First-principles data

Task: estimate the harmonic transition-state theory on r2SCAN+rVV10//rev-vdW-DF2 result for *CH3C(CH)CHC(CH)CH3 + *O → *CH3C(C)CHC(CH)CH3 + *OH on Ru(10-15) (remark: the same calculation in rev-vdW-DF2 missed its lab check on barriers).
Answer: log10 of the site-normalized forward rate constant in s⁻¹ at unit coverages, 200 °C 3.2, log10 of the site-normalized forward rate constant in s⁻¹ at unit coverages, 300 °C 4.9, log10 of the site-normalized forward rate constant in s⁻¹ at unit coverages, 400 °C 6.2 and log10 of the reverse rate constant in s⁻¹ at 300 °C, per site at unit coverages -0.8

Task: estimate the PBEsol + Landauer transport result for the (20-25) twin boundary in WC-type WC (remark: the same calculation in r2SCAN missed its lab check on pure metals' clean boundaries; a lower structure may exist).
Answer: specific resistance 15.3 fΩ m², mean electron reflectance 80.9 % and areal Landauer conductance 0.05300 ×10¹⁵ S/m²